DFT results

| Crystal | Case | Method | Remark | Zn 2p core-level binding energy shift relative to the Zn average in the defect-free film [eV] |
|---|---|---|---|---|
| amorphous phase of In-Ga-Zn-O with 1:1:2 cation stoichiometry | Zn atom (neighbours O at 1.86, 1.89 and 1.96 Å; nearest metal Ga at 2.94 Å; 2.38 Å from the defect) at an O vacancy (charge +2; the missing O was bonded to 1 In and 2 Zn; nearest metals Zn at 2.0 Å, Zn at 2.4 Å, In at 2.7 Å, Ga at 3.1 Å and Ga at 3.5 Å) | r2SCAN ΔSCF | not checked against measurements; a learned potential made the glass; without the cell's charged background, about 0.2 eV higher per unit of positive charge | 0.97 |
| amorphous In-Zn oxide (In:Zn = 1:2) | Zn atom (neighbours O at 1.92, 1.98 and 2.00 Å; H at 1.60 Å; nearest metal Zn at 2.69 Å; 1.6 Å from the defect) at an O vacancy holding one H (charge -1; as H on metal; the missing O was bonded to 1 In and 3 Zn; nearest metals Zn at 1.9 Å, Zn at 2.1 Å, In at 2.3 Å, Zn at 2.4 Å and Zn at 2.8 Å) | LAK ΔSCF on r2SCAN geometries | not checked against measurements; a learned potential made the glass; it may ionize in a larger cell; metals trap two of the electrons, and in HSE06 such forms are almost never as stable as charge +1; without the cell's charged background, about 0.2 eV higher per unit of positive charge | 0.18 |
| a-InGaZnO4 (cooling rate 270 K/ps) | Zn atom (with a share of the trapped electrons; neighbours O at 1.98, 2.17 and 2.20 Å; nearest metal In at 2.58 Å; 1.57 Å from the defect) at an O vacancy with one H 3.0 Å away (charge -1; as H on metal; the missing O was bonded to 1 In, 1 Ga and 1 Zn; the metals nearest to the vacant site are Zn at 1.6 Å, In at 2.0 Å, Ga at 2.5 Å, Zn at 3.1 Å and Zn at 3.5 Å) | HSE06 ΔSCF on r2SCAN geometries | not checked against measurements; a learned potential made the glass; it may ionize in a larger cell; metals trap two of the electrons, and in HSE06 such forms are almost never as stable as charge +1; includes a lasting rearrangement of the glass; without the cell's charged background, about 0.2 eV higher per unit of positive charge | -0.08 |
| amorphous oxide of Ga and Zn in the atomic ratio 1:1 | Zn atom (neighbours O at 1.96, 2.04 and 2.35 Å; H at 1.60 Å; nearest metal Ga at 2.64 Å; 1.6 Å from the defect) at an O vacancy with one H 2.2 Å away (charge -1; as H on metal; the missing O was bonded to 1 Ga and 3 Zn; the metals nearest to the vacant site are Ga at 1.5 Å, Zn at 1.7 Å, Zn at 1.8 Å, Zn at 2.0 Å and Ga at 3.3 Å) | LAK ΔSCF on r2SCAN geometries | not checked against measurements; a learned potential made the glass; metals trap two of the electrons; without the cell's charged background, about 0.2 eV higher per unit of positive charge | 0.56 |